Simulation summary

Cr2CoIr8 [C2/m], 193Ir Mössbauer spectrum
functional: r2SCAN
mean IS (vs. metallic Ir): 0.52 mm/s

Fe2Rh4Ir3 [C2/m], 193Ir Mössbauer spectrum
functional: r2SCAN
mean IS (vs. metallic Ir): 0.63 mm/s

PbIrCl6 [P-1], 193Ir Mössbauer spectrum
functional: r²SCAN+rVV10
mean IS (vs. metallic Ir): -1.05 mm/s

orthorhombic Ga$_4$Ir$_2$ZrSc [Amm2, orthorhombic], 193Ir Mössbauer effect
functional: r2SCAN
mean IS (vs. metallic Ir): 0.46 mm/s

rhombohedral Ir$_3$La$_4$ [R$\bar{3}$m, rhombohedral], 193Ir Mössbauer effect
functional: r2SCAN
mean IS (vs. metallic Ir): 2.50 mm/s

tetragonal Ir$_9$FeMn$_2$ [P4/mmm, tetragonal], 193Ir Mössbauer effect
functional: r2SCAN
mean IS (vs. metallic Ir): 0.42 mm/s

orthorhombic Ir$_2$MnV [Pmm2, orthorhombic], 193Ir Mössbauer effect
functional: r2SCAN
mean IS (vs. metallic Ir): 1.01 mm/s

V3CrIr6 [P21/m], 193Ir Mössbauer spectrum
functional: r2SCAN
mean IS (vs. metallic Ir): 0.99 mm/s

FeIr5 [Cmmm], 193Ir Mössbauer spectrum
functional: r2SCAN
mean IS (vs. metallic Ir): 0.25 mm/s

tetragonal Ir$_3$Pu$_5$ [I4/mcm, tetragonal], 193Ir Mössbauer effect
functional: r2SCAN
mean IS (vs. metallic Ir): 2.41 mm/s

tetragonal Ir$_5$Sc$_4$Ca [P4/mmm, tetragonal], 193Ir Mössbauer effect
functional: r2SCAN
mean IS (vs. metallic Ir): 1.07 mm/s

tetragonal SnGa$_3$Ir$_4$Sr$_2$ [P$\bar{4}$m2, tetragonal], 193Ir Mössbauer effect
functional: r2SCAN
mean IS (vs. metallic Ir): 0.34 mm/s

orthorhombic Ir$_4$NiMn$_3$ [Pmmm, orthorhombic], 193Ir Mössbauer effect
functional: r2SCAN
mean IS (vs. metallic Ir): 0.77 mm/s

MnIr7 [Fm-3m], 193Ir Mössbauer spectrum
functional: r2SCAN
mean IS (vs. metallic Ir): 0.21 mm/s

tetragonal SnIr$_4$Ca$_2$Ge$_3$ [P$\bar{4}$m2, tetragonal], 193Ir Mössbauer effect
functional: r2SCAN
mean IS (vs. metallic Ir): 0.09 mm/s

orthorhombic Ir$_5$WZr$_6$ [Immm, orthorhombic], 193Ir Mössbauer effect
functional: r2SCAN
mean IS (vs. metallic Ir): 1.51 mm/s

tetragonal GaIr$_4$Ca$_2$P$_3$ [P$\bar{4}$m2, tetragonal], 193Ir Mössbauer effect
functional: r2SCAN
mean IS (vs. metallic Ir): 0.04 mm/s

tetragonal PtIr$_3$Mg$_2$Ge$_4$ [P$\bar{4}$m2, tetragonal], 193Ir Mössbauer effect
functional: r2SCAN
mean IS (vs. metallic Ir): 0.30 mm/s

Ti2Rh3Ir3 [Pmmm], 193Ir Mössbauer spectrum
functional: r2SCAN
mean IS (vs. metallic Ir): 1.02 mm/s

orthorhombic Ga$_8$Ir$_3$La$_3$ [Immm, orthorhombic], 193Ir Mössbauer effect
functional: r2SCAN
mean IS (vs. metallic Ir): -0.16 mm/s

orthorhombic Ir$_2$Mn [Pnma, orthorhombic], 193Ir Mössbauer effect
functional: r2SCAN
mean IS (vs. metallic Ir): 0.47 mm/s

Cr4RhIr3 [Pmma], 193Ir Mössbauer spectrum
functional: r2SCAN
mean IS (vs. metallic Ir): 1.18 mm/s